DFT results

At the DFT (r2SCAN) level, HfMo7 [Im-3m] shows a states at Fermi level with spin-orbit coupling of 0.48 per eV per atom.

According to r2SCAN+U+rVV10, CsFeCrCl6 [C2] has a distance to the next valence band of its spin of 0.66 eV.

According to DFT (r2SCAN), bcc sodium has an absorption of a small sphere in water (400 to 700 nm) of 190 μm²/μm³ and an absorption of a small sphere in water (700 to 1350 nm) of 1.0 μm²/μm³.

At the hybrid DFT (HSE06) level, La2Rh2Si [C2/c] shows a computed band gap of 0.00 eV.

According to r2SCAN+rVV10, FrLuSe2 [R-3m] has a formation energy of -1.92 eV/atom.

According to DFT (r2SCAN), Sc2ZrNiIr2Al3 [Amm2] has a reflectance (450 nm) of 56 %, a reflectance (550 nm) of 54 %, a reflectance (633 nm) of 53 % and a reflectance (650 nm) of 53 %.

At the r2SCAN+SOC level, YSb3O9 [P2_1/m] shows a valence spin splitting of 0.00 meV, a valence spin splitting coefficient α of 0.00 eV Å, a conduction spin splitting of 0.00 meV and a conduction spin splitting coefficient α of 0.00 eV Å.

At the r2SCAN+U level, vanadium dioxide (VO2) [P-1] shows a mean Bader charge (V) of 2.16 e and a mean Bader charge (O) of -1.08 e.